Calculated properties

formula  space group  functional  remark  formation energy per atom [eV per atom]  observed
Cd3Al2O6  R3m  LDA  -  -2.18  -
anti-Ruddlesden-Popper Sr4Sb2O  I4/mmm  PBE  -  -1.58  -
Ba₂PbHf₃O₉  P4/mmm  PBE  -  -3.12  -
CsPtGe3  I4mm  r²SCAN  doubtful: it includes the strain energy of another functional's geometry  -0.14  -
Li₂TaNbO₆  Fm3̄m  PBE  -  -2.52  -
ScVSi₂S₂  P4mm  revTPSS  doubtful: it includes the strain energy of another functional's geometry  -0.93  -
ScAlO₃  R3c  RPBE  doubtful: it includes the strain energy of another functional's geometry  -3.09  -
Sr2FeAs2O8  C2/m  PBE+U  -  -2.37  -
GdFeCo₃B  P6/mmm  PBE+U  -  -0.29  -
Ba₃Ti₂PbO₉  Cmmm  r²SCAN  -  -2.93  -
LuTlSeTe  R3m  r²SCAN  doubtful: it includes the strain energy of another functional's geometry  -1.35  -
CaInCrF₆  P321  PBE+U  -  -3.16  -
LaLi  Pm3̄m  PET-OMAD-S (machine-learned potential)  -  0.09  -
SnBi4Te7  P-3m1  rev-vdW-DF2  -  -0.24  formation enthalpy -255.8 kJ/mol (298 K, EMF)
W2SbP2  P63/mmc  SevenNet-l3i5 (machine-learned potential)  doubtful: it includes the strain energy of another functional's geometry  0.05  -
LuAlO₃  Imma  PBEsol  -  -3.37  -